{"compound": "LaCuSb2", "space_group": "P4/nmm", "method": "PBEsol + SOC", "Drude plasma frequency in the a direction [eV]": 5.4, "plasma frequency ω_p along c [eV]": 1.8}
{"compound": "Ti3CAs", "space_group": "Cmcm", "method": "r2SCAN", "unscreened plasma frequency [eV]": 3.1, "root-mean-square Fermi velocity [×10⁶ m/s]": 0.33, "density of states at the Fermi level for both spins [per eV per atom]": 0.46, "Eliashberg coupling constant λ": 0.30, "transport electron-phonon coupling constant": 0.31, "λ_tr-weighted median phonon energy [meV]": 31}
{"compound": "La6Sn3O2", "space_group": "I4/mmm", "method": "PBEsol + SOC", "unscreened plasma frequency [eV]": 2.1, "root-mean-square Fermi velocity [×10⁶ m/s]": 0.31, "electron–phonon coupling-weighted log-average phonon energy ħω_log [meV]": 12, "λ-weighted rms phonon frequency √⟨ω²⟩ [meV]": 17, "Eliashberg function moment 2∫ω α²F(ω) dω [meV²]": 85, "phonon energy at 50% of the integrated e-ph coupling strength λ [meV]": 12}
{"compound": "Ti2GeSi3", "space_group": "C222_1", "method": "r2SCAN", "unscreened plasma frequency [eV]": 5.2, "root-mean-square Fermi velocity [×10⁶ m/s]": 0.63, "electron–phonon coupling-weighted log-average phonon energy ħω_log [meV]": 27, "λ-weighted rms phonon frequency √⟨ω²⟩ [meV]": 31, "Eliashberg function moment 2∫ω α²F(ω) dω [meV²]": 320, "phonon energy at 50% of the integrated e-ph coupling strength λ [meV]": 29}